Computed values

Calculations on the iron interstitial in baddeleyite-type hafnium dioxide (charge +1, spin 3/2, about Ci symmetry, nucleus: O with 4 Hf at 2.16 to 2.26 Å, 3.11 Å from the atom with the most spin, mean of 2 alike) with r2SCAN on HSE06 geometries (remark: in a test radical the isotropic part was over 25% off the all-electron value) yield an isotropic ¹⁷O hyperfine constant A$_{iso}$ of 1.69 MHz and an anisotropic ¹⁷O hyperfine coupling constant b (A∥ = a + 2b) of -0.13 MHz. With DD-PBE0 on HSE06 geometries, we obtain for a defect pair of the copper interstitial and carbon substituting for silicon in α-quartz silicon(IV) oxide (P3$_2$21) (charge 0, spin 1/2, about C2 symmetry, nucleus: O with 1 C at 1.28 Å and 1 Si at 1.67 Å, 2.82 Å from the atom with the most spin, mean of 2 alike) an isotropic ¹⁷O hyperfine constant A$_{iso}$ of -10.7 MHz, an anisotropic ¹⁷O hyperfine coupling constant b (A∥ = a + 2b) of -4.03 MHz and a spin-up minus spin-down electron count in the atom's Voronoi cell of 0.011 electrons.